Calculated properties

Cs2Rb2KCuAs2 (space group R-3m); HSE; electron effective mass m* 0.20 m0
MnNi6Ga (space group P-6m2); r2SCAN-L; calculated band-gap energy 0.0 eV
C4H5N3O2 (space group P1), at 4 GPa; rVV10; calculated band-gap energy 1.7 eV
Hf5C4O (space group R-3m), -3% uniaxial strain along [11-20], other dimensions held; HSE12; electronic DOS in a window of about ±0.2 eV centered on the Fermi energy 0.219 states/eV per atom